First-principles data

DFT (r2SCAN) predicts that an Y-for-Nb substitution in niobium disilicide (P6$_2$22) (remark: not checked against measurements) has a solution energy of Y relative to bulk Y and bulk Nb of 1.90 eV.
DFT (r2SCAN) predicts that interstitial Rh in ZrN (Fm-3m) (remark: not checked against measurements; it pushes an atom of N off its site) has a solution energy of Rh relative to bulk Rh of 7.72 eV.